Computed values

| Formula | Symmetry | System | Functional | Remark | Result |
|---|---|---|---|---|---|
| Zn0.25Mg0.75GeO3 | R-3 | random alloy | DFT-r2SCAN | - | average volume per atom 9.7 Å³ per atom |
| orthorhombic Rb₂AgNbS₄ | Fddd, No. 70 | substitutional nitrogen on the sulfur site, growth conditions giving the lowest defect formation energy | r²SCAN+rVV10 with HSE06 band edges | further charges may be stable | formation energy with the Fermi level at midgap 3.08 eV |